DFT results

Sr₂ZnAs₂ [Pmmn] | DFT-HSE06 | formation energy -1.07 eV/atom